crystal & symmetry & theory & result \\
\hline
BaAgGaGe$_2$ & I$\bar{4}$m2, no. 119 & DFT (r2SCAN) & main component V$_{zz}$ of the EFG tensor at Ga -5.52 ×10²¹ V/m²; (V$_{xx}$ − V$_{yy}$)/V$_{zz}$ at the Ga site 0.00; Ga NQCC (absolute value) 22.8 MHz; highest Ga NQR frequency 11.4 MHz; main component V$_{zz}$ of the EFG tensor at Ge -9.24 ×10²¹ V/m²; (V$_{xx}$ − V$_{yy}$)/V$_{zz}$ at the Ge site 0.13 \\
Ca2Ni3Ga9 & C2/c & DFT (r2SCAN) & main component V$_{zz}$ of the EFG tensor at Ca 0.42 ×10²¹ V/m²; (V$_{xx}$ − V$_{yy}$)/V$_{zz}$ at the Ca site 0.13; Ca NQCC (absolute value) 0.411 MHz; highest Ca NQR frequency 0.088 MHz \\